Calculated properties

formula, space group, system, functional, remark, result
β-calcium orthosilicate, P2₁/c, "vacancy on the oxygen sublattice, site 4e at 0.15 0.17 0.14", HSE06, -, ε(2+/0) − Ev 3.79 eV; Ec − ε(2+/0) 2.86 eV; ε(0/−) − Ev 6.25 eV; Ec − ε(0/−) 0.39 eV
Ag₂GeTe₃, Cc, "(111̄) surface, terminated by half a plane of Ag over Ag and Te and, on the other side, terminated by half a plane of Ag over Te", r²SCAN+rVV10, -, mean surface excess energy per unit area 0.43 J/m²; directionally averaged mean tensile surface stress f 0.5 N/m
Sc₈CoNi₂, C2/m, "(100) surface, terminated by half a plane of Co over Sc", r2SCAN, -, electron work function 2.80 eV
Nb₂O₂(SO₄)₃, Pna2₁, "substitutional titanium on the niobium site, site 4a at 0.12 0.62 0.05", r²SCAN with HSE06 band edges, -, number of unpaired spins in charge state +2 1; number of unpaired spins in charge state +1 0.00; number of unpaired spins in charge state 0 1; number of unpaired spins in charge state -1 0.00
Sr₃P₆O₆N₈, P3̄, "antisite oxygen on the nitrogen sublattice, site 6g at 0.03 0.33 0.39", r²SCAN with HSE06 band edges, -, ε(+/−) − Ev 3.50 eV; Ec − ε(+/−) 2.51 eV
Mg₂ZnTe₃, Cc, "(101) surface, terminated by Mg₂ZnTe₃ over Mg₂ZnTe₃, from the bulk band edges", r²SCAN+rVV10, -, ionization potential 5.86 eV
w-aluminium nitride, -, complex formed by substitutional calcium on the aluminum site and a vacancy on the aluminum sublattice, HSE06, Ca_Al–v_Al(-4) may not be converged; Ca_Al–v_Al can rearrange into a lower defect, magnetic moment (q = -4) 0 μ_B
ordered Ga₁.₅Al₀.₅O₃, P1̄, "substitutional nitrogen on the oxygen site, site 2i at 0.45 0.35 0.94", r²SCAN with HSE06 band edges, further charges may be stable, ε(0/−) − Ev 1.93 eV; Ec − ε(0/−) 2.70 eV
monoclinic hafnium(IV) oxide, P2₁/c, complex formed by substitutional lutetium on the hafnium site and substitutional magnesium on the hafnium site, PBE0, the host may rearrange around Lu_Hf–Mg_Hf(+1); the host may rearrange around Lu_Hf–Mg_Hf(0), ε(+/0) − Ev 0.73 eV
Ag₃BiO₃, I4₁, "substitutional nitrogen on the oxygen site, site 8b at 0.04 0.91 0.66", r²SCAN with HSE06 band edges, -, zero-phonon line for electron capture in charge state 0 1.52 eV; reorganization energy for electron capture by the q = 0 defect 0.40 eV; avg. phonon energy (e⁻ capture at q = 0) 36 meV; classical CC-diagram barrier to nonradiative electron trapping by a defect of charge 0 0.79 eV; emission peak energy for radiative electron capture in charge state 0 1.12 eV; emission FWHM at 300 K for electron capture in charge state 0 0.36 eV
anti-Ruddlesden-Popper Ca₄Sb₂O, I4/mmm, "substitutional iron on the calcium site, site 4c at 0 0.5 0, in the growth that favours it most", r²SCAN+rVV10 with HSE06 band edges, -, formation energy with the Fermi level at midgap 1.33 eV
YScO3, P63cm, "Er on Y's site, site 2a at 0 0 0, in the growth that favours it most", r²SCAN with HSE06 band edges, -, E_form at the VBM (q = 0) 0.12 eV
β-divanadium nitride, P3̄1m, "(112̄1) surface, terminated by half a plane of N over 3 V", r2SCAN, -, electron work function 4.33 eV
MgTiIrAl, F4̄3m, "(111) surface, terminated by half a plane of Mg over Al, from the bulk band edges", HSE06, -, ionization potential 3.59 eV
ordered CdSe₀.₂₅S₀.₇₅, R3m, "substitutional nitrogen on the sulfur site, site 3a at 0 0 0.06, in the growth that favours it most", r²SCAN+rVV10 with HSE06 band edges, further charges may be stable, E_form at the VBM (q = +3) 3.74 eV; E_form at the VBM (q = +2) 3.51 eV; E_form at the VBM (q = +1) 3.78 eV; E_form at the VBM (q = 0) 3.43 eV; E_form at the VBM (q = -1) 3.73 eV
Y₇ScO₁₂, C2/c, "neutral vacancy on the yttrium sublattice, site 4e at 0 0.22 0.25, Y-rich", r2SCAN, -, energy of formation with atoms fixed at their unrelaxed positions 15.61 eV; ΔM_tot 1 μ_B
Sr₃(BO₃)₂ (strontium orthoborate), R3̄c, "(011̄2) surface, terminated by O over Sr, from the bulk band edges", r2SCAN, -, E_vac − E_CBM 0.06 eV
CrSeI, Cmcm, -, HSE06, -, calculated band gap of the monolayer 0.98 eV
NiAuIn₂, P3̄m1, "(0001) surface, terminated by Au over In", r2SCAN, -, electron work function 4.28 eV
4H-carborundum, -, complex formed by antisite silicon on the carbon sublattice and interstitial carbon, r2SCAN, at or just beyond a band edge in HSE06, ε(0/2−) − Ev 2.73 eV
K₃AlP₂, P1̄, "vacancy on the aluminum sublattice, site 2i at 0.35 0.22 0.57", r²SCAN+rVV10 with HSE06 band edges, further charges may be stable, ε(+/−) − Ev 0.71 eV; Ec − ε(+/−) 0.70 eV; ε(−/3−) − Ev 1.36 eV; Ec − ε(−/3−) 0.04 eV
Nb2S9, P-1, "Br on S's site, site 2i at 0.4 0.09 0.21", r²SCAN+rVV10 with HSE06 band edges, -, emission FWHM at 300 K for electron capture in charge state 0 0.25 eV
CuGa(Te₁₋ₓSₓ)₂ (x = 0.896), I4̄2d, random mixed crystal, r²SCAN+rVV10, -, volume 19.2 Å3/atom
Au2InGa, P21/m, "(001) surface, ending in half a plane of Ga over In", r2SCAN, -, electron work function 4.28 eV